[r2SCAN+rVV10] bare W(110), reaction [C4H10N]* + HfCp(NMe2)3 → NMe2* + [C4H10N]Hf(C5H5)(NMe2)2 (HfCp(NMe2)3 = (cyclopentadienyl)tris(dimethylamido)hafnium) at a full inhibitor layer of butylamine (bound by BuNH2 → C4H10N* + ½ H2; 6.1 per nm²), less one molecule per cell,, 1.48 nm² cell (remark: not checked against measurements; from a constrained structure, not a true saddle): ETS − E(separated reactants) = 7.10 eV, ETS − EIS, with the adsorbed state as initial state (IS) = 7.84 eV
[rev-vdW-DF2 on r2SCAN+rVV10 geometries] amorphous SiN:H network in which H makes up 20% of the atoms (Si44N62H26 cell), reaction Si-H + CH3OH → Si-OCH3 + H2 of one molecule with one Si-H bond, one 1.47 Å bond taken as typical, bond lengths at the attacked Si: 1.47 Å to H and 1.69, 1.70, 1.71 Å to N, outgoing H attached to 1 Si (remark: barely checked against measurements; the glass is a bond-switching model; probably about 0.2 eV too low, to judge by coupled cluster on molecules): energy of the transition state with respect to the separated reactants (free molecule and glass) = 1.74 eV, Ea (from the molecule's lowest state next to the bond) = 2.64 eV
[r2SCAN+rVV10] Zn2SiO4 in the amorphous state, reaction Zn-O + H2O → Zn-OH + H-O of one molecule with one Zn-O bond, one typical site: 1.9 Å bond, attacked Zn with 4 O neighbors, leaving O with 1 Si and 2 Zn neighbors, angles to the bond 113° and 119° (remark: barely checked against measurements; a learned potential made the glass; other bonds change too; probably about 0.2 eV too low, to judge by coupled cluster on molecules; the search is unsure in glasses with a metal; the attacked bond doesn't fully break; includes a lasting rearrangement of the glass; a higher saddle may lie on the way): energy of the transition state with respect to the separated reactants (free molecule and glass) = 1.11 eV
[r2SCAN on r2SCAN+rVV10 geometries] SiOCN glass (H atomic fraction 11%, model stoichiometry Si40O40N18C10H14), reaction Si-O + NH3 → Si-NH2 + H-O of one molecule with one Si-O bond, single reaction site chosen for low ETS and low E_product, 1.65 Å bond, first shell of attacked Si: 2 O and 2 N, of leaving O: 2 Si, θ(Si–O–Si) = 134° (remark: barely checked against measurements; the glass is a bond-switching model; probably about 0.2 eV too low, to judge by coupled cluster on molecules): energy of the transition state with respect to the separated reactants (free molecule and glass) = 0.52 eV, Ea (from the molecule's lowest state next to the bond) = 0.95 eV
[HSE06-D3(BJ)//r2SCAN+rVV10] amorphous TiO2 with 4.1×10¹⁴ OH/cm², reaction O-[C4H12NSi]* + Ru(EtCp)2 → O-Ru(EtCp)* + [C4H12NSi]EtCp* (Ru(EtCp)2 = bis(ethylcyclopentadienyl)ruthenium) at a full inhibitor layer of bis(dimethylamino)dimethylsilane (bound by SiMe2(NMe2)2 + H* → SiC4H12N* + C2H7N; 2.0 per nm²), surface cell area 1.46 nm² (remark: not checked against measurements; one patch of a glass that a learned potential made): ETS − E(separated reactants) = 2.75 eV, ETS − EIS, with the adsorbed state as initial state (IS) = 3.65 eV, energy of the adsorbed products relative to the separated reactants = 1.91 eV
[optB88-vdW//r2SCAN+rVV10] amorphous SiO2 with 4.1×10¹⁴ OH/cm², reaction O-H* + HfI4 → O-HfI3* + HI at a full inhibitor layer of butylphosphonic acid (bound by BuPO3H2 + OH* → PC4H10O3* + H2O; 3.4 per nm²), less one molecule per cell,, surface cell area 1.45 nm² (remark: not checked against measurements; an unconfirmed saddle; one patch of a glass that a learned potential made; the slab has a lower form): ETS − E(separated reactants) = -0.83 eV, ETS − EIS, with the adsorbed state as initial state (IS) = 1.48 eV, ΔE‡ shift of the TS level by the inhibitor (inhibited − uninhibited, best site on each) = 0.04 eV
[rev-vdW-DF2 on r2SCAN+rVV10 geometries] hydrogenated amorphous silicon carbide (SiC:H) with 42% H (modelled as Si40C44H60), reaction Si-H + HF → Si-F + H2 of one molecule with one Si-H bond, mean over 3 typical bonds (remark: barely checked against measurements; the glass is a bond-switching model; probably about 0.2 eV too low, to judge by coupled cluster on molecules): energy of the transition state with respect to the separated reactants (free molecule and glass) = 1.31 eV, Ea (from the molecule's lowest state next to the bond) = 1.62 eV
[optB88-vdW//r2SCAN+rVV10] clean Ru(0001) surface, reaction HfCp(NMe2)3 → Hf(C5H5)(NMe2)2* + NMe2* (HfCp(NMe2)3 = (cyclopentadienyl)tris(dimethylamido)hafnium) at a full inhibitor layer of butanethiol (bound by BuSH → C4H9S* + ½ H2; 5.7 per nm²), surface cell area 1.57 nm² (remark: not checked against measurements; a surface atom is drawn up, over an unknown barrier; from a constrained structure, not a true saddle; the inhibitors move aside, over an unknown barrier): ETS − E(separated reactants) = 7.41 eV, ETS − EIS, with the adsorbed state as initial state (IS) = 8.31 eV, ΔE‡ shift of the TS level by the inhibitor (inhibited − uninhibited, best site on each) = 9.12 eV